Computed values

Task: estimate the rev-vdW-DF2 result for atomic I adsorbed on Si-terminated C54-TiSi2(111) precovered with 1.7 C6H6 per nm² (supercell area of 1.82 nm²).
Answer: shortest I–Ti bond length between adsorbate and surface 2.99 angstrom